Simulation summary

crystal; symmetry; case; method; result
Ac3Bi4Cu3; I-43d; -; HSE06 hybrid DFT; computed bandgap 0.66 eV
Al3Cu; Cmcm; -; r2SCAN meta-GGA; "volumetric mass density 3.79 g/cc; formation energy ΔE_cp relative to the most competing phases 65 meV/atom; cohesive energy 3.77 eV/atom; N(E_F) 0.32 per eV per atom"
Ba5Nb4O15; P-3m1; -; r2SCAN meta-GGA; "modulus of rigidity 63 GPa; Young's modulus (Y) 161 GPa"
BeCP2; I-42d; -; r2SCAN meta-GGA; atomic volume 12.2 Å³ per atom
Ba5Cu7K7O12; Cm; temperature: 300; Boltzmann equation in the hybrid HSE06; "HSE06-BTE ⟨κ_l⟩ at 300 K 1.37 W/m-K; κ_L along the lowest-κ direction at 300 K (HSE06, BTE) 1.31 W/m-K; max-to-min anisotropy ratio of the phonon thermal conductivity at 300 K from HSE06 BTE calculations 1.10; HSE06 average phonon linewidth-to-frequency ratio at 300 K 4.3 %; proportion of κ_lat carried by interband phonon tunnelling at 300 K in HSE06 25 %"
B4CoLi (121); Pbam; -; r2SCAN meta-GGA; γ_surf 1.98 J/m^2
Bi2CaNa4; P21/m; -; G0W0 with spin-orbit coupling; computed bandgap 0.58 eV
NO7Sc8 (104); Pmmm; -; r2SCAN meta-GGA; work function φ 2.26 eV
FeO16SbTi6; C2/m; -; r2SCAN meta-GGA; "volumetric mass density 4.72 g/cc; formation energy ΔE_cp relative to the most competing phases 12 meV/atom; cohesive energy 6.25 eV/atom"
ScFe; Pm-3m; u: 6.2, double counting: fixed, bands: r2scan, kelvin: 600; r2SCAN+DMFT at 600 K with U = 6.2 eV and a fixed double counting; relative change in resistivity for a tenfold reduction in the assumed scattering rate 68 %
GaAl4As5; P3m1; -; r2SCAN+rVV10; atomic volume 22.7 Å³ per atom
HgO6V2; C2/m; -; r2SCANh; formation energy per atom -2.06 eV/atom